According to r2SCAN with HSE06 band edges, interstitial Na in zinc-blende ZnSe (space group F-43m) (remark: a lower state may be missing) has a highest thermodynamically stable charge state of 1 e and a lowest stable charge state q of 0.00 e.
According to r2SCAN with HSE06 band edges, O on the N site (O$_\text{N}$) in monoclinic YAl$_{3}$N$_{4}$ (space group No. 8) (ordered alloy, 2a site coordinated by 2 Al and 2 Y at an average distance of 1.99 Å) (remark: a lower state may be missing; a further charge may be stable; this method missed its lab check) has a highest thermodynamically stable charge state of 1 e.